Simulation summary

hybrid DFT (HSE06) run on rhombohedral MnTe6O13 (space group R-3) finished: calculated minimum direct energy gap = 3.55 eV, calculated band-gap energy (incl. SOC) = 3.47 eV
r²SCAN+rVV10 run on tetragonal Tl2MnGaSe4 (space group I-4) finished: energy offset ΔE to the next same-spin valence band = 0.02 eV
DFT (r2SCAN) run on monoclinic Sc6O5N (space group C2/m) finished: formation energy per atom = -3.02 eV per atom
DFT (r2SCAN) run on ZrTa2Nb6 (space group C2/m) finished: shear modulus = 35.9 GPa, tensile modulus = 100 GPa, ν = 0.40, density = 10.1 g/cm³, bulk modulus of elasticity = 166 GPa, AU = 0.75
DFT (r2SCAN) run on hexagonal HfCuGa (space group P6_3mc) finished: ε2 at 3 eV excluding the intraband (Drude) term = 13, ε2 at 5 eV excluding the intraband (Drude) term = 12
DFT (r2SCAN) run on Fe4Pd7Pt (space group P-1) finished: calculated band-gap energy (incl. SOC) = 0.00 eV
r²SCAN+rVV10 run on tetragonal ordered Ba0.2Sr0.8Te (space group I4/mmm) finished: splitting of the top two valence bands = 0.00 eV
DFT (r2SCAN) run on monoclinic Mg8PdAu2 (space group C2/m) finished: spectral extent of optical hyperbolicity = 0.00 eV, interband ε2 averaged over 800–2500 nm = 39
r²SCAN+rVV10 run on monoclinic ordered K1.5Li0.5PaSe3 (space group C2/m) finished: occupation n_3p per K atom = 6.0, occupied K 3p band centre relative to the VBM = -14.59 eV, occupation n_6d per Pa atom = 2.4, occupation n_5f per Pa atom = 1.8, occupied Pa 5f band centre relative to the VBM = -0.99 eV, occupation n_4p per Se atom = 4.7
r²SCAN+U+rVV10 shifted to the HSE06 gap run on CrI3 (space group R-3) finished: static index of refraction (electronic only) = 2.54, optical dielectric constant = 6.44, real part of the complex refractive index at 589 nm = 3.44, long-wavelength Δn = 0.119, Δn at 589 nm = 0.307, optical absorption edge at 1 μm⁻¹ (direct transitions only) = 2.03 eV
DFT (r2SCAN) run on orthorhombic Pt2CuB (space group Cmcm) finished: first-neighbor distance r(Pt–B) = 2.17 Å, first-neighbor distance r(Cu–B) = 2.19 Å
hybrid DFT (HSE06) run on Y2MgHfO6 (space group R3) finished: calculated minimum direct energy gap = 6.37 eV, calculated band-gap energy (incl. SOC) = 6.36 eV, calculated SOC-corrected minimum direct gap = 6.36 eV